First-principles data

When an O atom (bonded to 2 In and 2 Zn; 2.88 Å from the defect) at an O vacancy holding one H (charge -1; as H on metal; the missing O was bonded to 1 Ga and 2 Zn; nearest metals Ga at 1.6 Å, Zn at 1.7 Å, Zn at 2.3 Å, Zn at 3.1 Å and Zn at 3.2 Å) in amorphous In-Ga-Zn oxide (In:Ga:Zn = 1:1:4) is calculated with DFT (r2SCAN) (remark: such values missed their lab check; a learned potential made the glass; metals trap two of the electrons, and in HSE06 such forms are almost never as stable as charge +1), the ¹⁷O NMR quadrupolar coupling parameter C_Q is 1.32 MHz and the quadrupole asymmetry parameter η is 0.71.
We ran DFT (r2SCAN) on an O atom (bonded to 2 In and 1 Ga; 3.44 Å from the defect) at interstitial H (charge +1; as a hydroxyl; nearest metals Zn at 2.4 Å, In at 2.6 Å, In at 2.7 Å, In at 2.8 Å and In at 3.4 Å) in amorphous 3:1:1 indium-gallium-zinc oxide (remark: such values missed their lab check; a learned potential made the glass) and found that its ¹⁷O NMR quadrupolar coupling parameter C_Q is 4.59 MHz and its quadrupole asymmetry parameter η is 0.60.